First-principles data

Ta4AlC3 MAX phase, (10-12) surface plane by r²SCAN → E_surf 2.4 J m⁻²
rhombohedral PbSn(BO3)2 (R-3) by r²SCAN → calculated smallest valence-to-conduction band separation at the same k-point 4.61 eV
cubic Co3Os (Fm-3m) by r²SCAN → average energy of a set of vacancies 1.43 eV
aragonite (CaCO3) by r²SCAN → high-frequency dielectric constant ε_∞ (r2SCAN) 2.76; vs expt.: CaCO3 (calcite, R-3c): electronic permittivity 2.683 (in the basal plane, extrapolated from visible refractive index, refractive index dispersion)